Calculated properties

a tunnelling model on HSE06 + spin-orbit coupling run on Si-site P at the junction of amorphous Ti0.50Si0.50 with Si (sample no. 7, layer 2, site no. 2, local environment: 1 Ti, 4 Si) finished: common logarithm of the specific contact resistance ρc in Ω·cm² = -9.18
a tunnelling model on r2SCAN (VASP, relaxed, spin orbit: False) run on Si-site In at the junction of amorphous Ti0.50Si0.50 with Si (sample no. 3, layer 2, site no. 4, local environment: 2 Ti, 4 Si) finished: common logarithm of the specific contact resistance ρc in Ω·cm² = -8.61
a tunnelling model on r2SCAN (VASP, relaxed, k points: 4) run on Ga substituting for Si in atomic plane 4 of the interface between amorphous Ti0.50(Si,Ge)0.50 and Si0.5Ge0.5 (site 1, coordinated by 2 Ge and 2 Si, sample 1) finished: common logarithm of the specific contact resistance ρc in Ω·cm² = -9.38
a tunnelling model on HSE06 + spin-orbit coupling run on interstitial Sn in the amorphous film of an a-Ti0.50Si0.50/Si contact (site 1, 4 Ti and 5 Si neighbors, sample 23) finished: common logarithm of the specific contact resistance ρc in Ω·cm² = -9.23